DFT results

Q: What does GGA-PBE give for the (010) facet of Ga2Al3As3Sb2 (space group Cm) (6.3 Å thin film)?
A: The mean nearest-neighbour (NN) spacing is 2.519 Å, the z_max − z_min of the slab's atomic positions is 4.953 Å and the shortest interatomic distance is 2.458 Å.

Q: What does GGA-PBEsol give for the (101) surface of YB2C2 (space group P4/mbm) (10.2 Å film)?
A: The mean nearest-neighbour (NN) spacing is 1.708 Å, the z_max − z_min of the slab's atomic positions is 9.274 Å and the shortest interatomic distance is 1.500 Å.